We ran r²SCAN on Zr<sub>2</sub>Ni<sub>3</sub>Si [P6<sub>3</sub>/mmc] and found that its Drude plasma frequency is 2.61 eV, its rms Fermi velocity ⟨v_F²⟩^(1/2) is 2.13 ×10⁵ m/s, its product of resistivity and mean free path is 17.6 ×10⁻¹⁶ Ω m², its smallest principal plasma frequency is 2.45 eV, its maximum Drude plasma frequency is 2.69 eV and its ρ<sub>0λ</sub> along the best axis is 15.5 ×10⁻¹⁶ Ω m². When Hf2NiAu3 [P4mm] is calculated with r²SCAN, the electronic density of states N(E<sub>F</sub>) with SO coupling is 0.22 per eV per atom. We ran r²SCAN on BaPd<sub>2</sub>Zn<sub>3</sub> [Cmcm] and found that its C44 is 32.9 GPa, its C55 is 18.7 GPa and its C66 is 15.1 GPa. When KLuBeF<sub>6</sub> [P2<sub>1</sub>/m] is calculated with r²SCAN, the heat of formation is -3.86 eV atom⁻¹. When MgAg<sub>2</sub>Zn<sub>6</sub> [Immm] is calculated with r²SCAN, the average volume of magnesium atoms by Bader partitioning is 6.3 Å^3, the average volume of silver atoms by Bader partitioning is 18.0 Å^3 and the average volume of zinc atoms by Bader partitioning is 16.8 Å^3. We ran r2SCAN+U+rVV10 on CsRbCo2Cl8 [P-1] and found that its heat of formation is -1.26 eV atom⁻¹. When Ta<sub>3</sub>V<sub>3</sub>Rh<sub>2</sub> [R32] is calculated with r²SCAN, the distance between the nearest tantalum and vanadium atoms is 2.48 Å and the distance between the nearest vanadium and rhodium atoms is 2.75 Å. When Fe<sub>3</sub>O<sub>2</sub>F<sub>2</sub> [Pmma] is calculated with r2SCAN+U, the average electron effective mass is 0.65 m_e.